DFT results

| crystal | system | theory | I–Si distance to the 3 nearest Si neighbors [angstrom] | I–Si stretching force constant for the 3 nearest Si neighbors [eV/Å²] | I–Si distance (4th nearest Si atom) [angstrom] | I–Si stretching force constant for the 4th nearest Si atom [eV/Å²] |
|---|---|---|---|---|---|---|
| 4H-silicon carbide | iodine-for-carbon substitution, 4H polytype, hexagonal (h) C site, charge +3 | r2SCAN meta-GGA | 2.40 | 10.1 | 2.42 | 9.3 |